formula; space group; system; theory; calculated bandgap [eV]
InBiSe2; R-3m; (10-10) surface, 6.1 Å film; PBEsol; 0.7
MnFeGa; I4mm; (110) surface, 3.7 Å film; PBEsol+DMFT; 0.0
VNiGe; Pnma; (001) slab, 10.5-Å-thick slab; PBEsol; 0.0
TiVO4; Pmma; (100) slab, 5.7-Å-thick slab; r2SCAN; 0.0
In3AlAs4; P3m1; (11-20) slab, 8.4-Å-thick slab; HISS; 2.2
Ga2Al3InN6; P1; -; evGW@r2SCAN; 4.0
Cu2HfSSe2; C2/m; -; HISS; 1.8
cubic RbPbBr3; -; -; HSE06; 2.3